formula, system, method, remark, net spin magnetic moment in charge state +1 [μ_B], "length of the shortest bond formed by the B atom, with O, charge state +1 [Å]", intrinsic atomic orbital (IAO) partial charge of B in charge state +1 [e]
B on Si's site near the interface of SiO2 on the polar faces of 4H-SiC, "1.5 Å into the amorphous SiO2 from interface 2, the C face, (000-1), of 4H-SiC against SiO2, at a site bonded to 1 C + 3 O", DFT-HSE06, one site in one model, 0.00, 1.331, 0.71